Simulation summary

## Bi2FSr3 (Pnma)
r²SCAN+rVV10 results
mean Bader basin volume (Sr): 21.1 Å³
mean Bader basin volume (Bi): 57.9 Å³
mean Bader basin volume (F): 16.0 Å³

## Br6LuNaRb2 (Fm-3m)
r²SCAN+rVV10 results
mean Bader charge (Rb): 0.89 e
mean Bader charge (Na): 0.87 e
mean Bader charge (Lu): 2.04 e
mean Bader charge (Br): -0.78 e

## Fe2Hf3Zr4 (P-1)
DFT-r2SCAN results
mean Bader basin volume (Hf): 19.6 Å³
mean Bader basin volume (Zr): 19.8 Å³
mean Bader basin volume (Fe): 21.1 Å³

## RhPdB (Fdd2)
DFT-r2SCAN results
interband ε2 (3 eV): 12
interband ε2 (5 eV): 9.4

## AsPTiZr (P6_3mc)
DFT-r2SCAN results
mean Bader basin volume (Zr): 13.8 Å³
mean Bader basin volume (Ti): 10.1 Å³
mean Bader basin volume (As): 25.0 Å³
mean Bader basin volume (P): 22.4 Å³

## Ho4InRh (F-43m)
DFT-r2SCAN results
absorption of a small sphere in water (400 to 700 nm): 15 μm²/μm³
absorption of a small sphere in water (700 to 1350 nm): 5.6 μm²/μm³

## Mg2YZn2 (I4/mmm)
DFT-r2SCAN results
absorption of a small sphere in water (400 to 700 nm): 23 μm²/μm³
absorption of a small sphere in water (700 to 1350 nm): 5.1 μm²/μm³

## La3FeSb (Pm-3m)
r²SCAN+rVV10 results
remark: metallic, and in good metals electrons carry most of the heat
bulk over shear modulus: 2.05
longitudinal sound speed: 3.72 km/s
transverse sound speed: 2.03 km/s
mean sound speed: 2.26 km/s
Debye temperature: 222 K
minimum lattice thermal conductivity: 0.47 W/(m K)